Ca3RhZn3 (P-1), neutral zinc vacancy (7-fold site), 28-atom supercell
functional: DFT-PBEsol
maximum atomic displacement in the host lattice: 0.099 angstrom

BaPt2In(10-10) surface (P63/mmc), 12.0 Å thick film
functional: DFT-HSE06
remark: doubtful: it includes the strain energy of another functional's geometry
specific surface energy: 1.16 J m-2

SbSe (P-3m1), substitutional chlorine on the selenium site (site 3 of 3), 1-in-24 replacement
functional: r2SCAN+D3(BJ)
substitution energy: 0.06 eV

ScNi5Al4(110) surface (P4/mmm), 4.1 Å thick film
functional: DFT (LDA)
remark: doubtful
electronic density of states near the Fermi level (within about 0.2 eV): 0.572 states/eV per atom

Ag3Cu2 (P4/mmm)
functional: mBEEF
remark: doubtful: it includes the strain energy of another functional's geometry
formation energy from the elements: 0.05 eV/atom

Ag4SnSe5 (I4/m), (001) surface, 8.2 Å film
functional: DFT-HSE06
remark: doubtful: it includes the strain energy of another functional's geometry
specific surface energy: 0.29 J m-2

SiAs, neutral arsenic antisite on the silicon site (site 2 of 3) in a sheet, 36-atom supercell
functional: mBEEF
workfunction: 4.19 eV

ZrNb3N4 (P-6m2), substitutional phosphorus on the nitrogen site (next to 6 Nb), 1-in-16 replacement
functional: BEEF-vdW
remark: doubtful: it includes the strain energy of another functional's geometry
substitution energy: 2.85 eV

D03 Cu3Al, substitutional silicon on the copper site (next to 4 Al and 4 Cu), 1-in-24 replacement
functional: DFT-r2SCAN
substitution energy: 0.84 eV

Sr2AsI, (11-20) thin film, about 9 Å thick, orientation given in the ordered crystal's axes, with antimony in place of the outermost arsenic
functional: HSEsol
E_vac − E_VBM: 4.07 eV

CoCuIn3(11-20) surface (P3m1), 8.8 Å thick film
functional: DFT-HSE06
calculated bandgap energy: 0.00 eV

Cd3ZnSe2Te2 (Amm2), neutral Zn vacancy, 32-atom cell
functional: DFT-PBEsol
calculated widest gap in the density of states around E_F: 0.665 eV
calculated energy gap between occupied and unoccupied states: 0.000 eV

Ti2TaBi, (110) thin film, thickness of about 12 Å, with substitution of the outermost Bi by P
functional: DFT-HSE06
workfunction: 4.02 eV

MgYAu4Zn2 (R-3m), substitutional lutetium on the yttrium site, 1-in-4 replacement
functional: DFT-r2SCAN
substitution energy: 0.21 eV

Al2In2SbTe3 (Imm2)
functional: DFT-r2SCAN
formation energy from the elements: -0.24 eV/atom

Y5Zn2Bi (I4/mcm), neutral zinc vacancy, 32-atom supercell, referenced to the pure elements
functional: DFT-r2SCAN
ΔE_f: 1.85 eV